DFT results

## N on O's site with added H near the interface of amorphous SiO2 on amorphous InGaZnO4, 1.3 Å into the amorphous SiO2 from interface 1
DFT-r2SCAN results
remark: one site in one model; this method missed its lab check
N-H bond length, charge state 0: 1.019 Å
harmonic N-H stretch wavenumber, charge state 0: 3469 cm⁻¹
anharmonic N-H stretch vibration wavenumber, q = 0: 3327 cm⁻¹
harmonic ω(N-D) at charge state 0: 2535 cm⁻¹
ν_anh(N-D), charge 0: 2458 cm⁻¹